Task: estimate the r2SCAN+rVV10 shifted to the HSE06 gap result for ordered ZnBr1.5Cl0.5 (No. 25).
Answer: static refractive index n(0) 1.87, high-frequency dielectric constant ε∞ 3.49, refractive index n (λ = 589 nm) 1.91, zero-frequency electronic birefringence Δn(0) 0.028, Δn(589 nm) 0.032 and Vd 32

Task: estimate the r2SCAN shifted to the HSE06 gap result for Rb3KAg2H6 (No. 164).
Answer: static refractive index n(0) 1.73, high-frequency dielectric constant ε∞ 3.01, refractive index n (λ = 589 nm) 1.80, zero-frequency electronic birefringence Δn(0) 0.041, Δn(589 nm) 0.049 and Vd 14